Computed values

formula; symmetry; system; functional; result
CsSnGaF6; P1; -3.6% uniaxial strain along [001]; DFT-LDA; "ΔE vs. the undeformed cell 0.834 meV/atom; uniaxial stress (+ tensile, − compressive) -0.408 GPa"
NiAs-type aluminum arsenide; P63/mmc; +1.2% biaxial strain in the (0001) plane; PET-MAD-S 1.6 (machine-learned potential); "ΔE vs. the undeformed cell 2.663 meV/atom; average in-plane stress (tensile positive) 1.933 GPa"
BeGaAlTe4; I-4; +0.8% biaxial strain in the (001) plane; DFT (PBEsol); "ΔE vs. the undeformed cell 0.587 meV/atom; average in-plane stress (tensile positive) 0.511 GPa"
Zr2PdSb3; P-4m2; +3% biaxial strain in the (001) plane; PET-OMat-S (machine-learned potential); "ΔE vs. the undeformed cell 16.31 meV/atom; average in-plane stress (tensile positive) 3.690 GPa"